DFT results

## rutile HfO2 [P42/mnm], (001) surface, 4.8 Å film
HSE06@PBE results
ionization potential (IP): 5.97 eV

## monoclinic HfPt₄S₂Se₈ [Cm], freestanding sheet, 1-layer-thick film
HSEsol results
ionization potential (IP): 5.81 eV